DFT results

| Crystal | Space group | Case | Functional | Result |
|---|---|---|---|---|
| γ-indium monoselenide | - | Fe interstitial | DD-RSH-CAM | shortest Fe–Se bond length, q = +2 2.71 angstrom; shortest Fe–Se bond length, q = +1 2.68 angstrom; shortest Fe–Se bond length, q = 0 2.49 angstrom |
| ordered Mg0.25Zn0.75Se | P-43m | Fe interstitial, an ordered alloy | DFT-HSE06 | shortest Fe–Se bond length, q = +2 2.49 angstrom; shortest Fe–Se bond length, q = +1 2.35 angstrom |
| ordered Mg0.125Zn0.875Se | F-43m | Fe interstitial, an ordered alloy | DFT-HSE06 | shortest Fe–Se bond length, q = +2 2.44 angstrom; shortest Fe–Se bond length, q = +1 2.38 angstrom |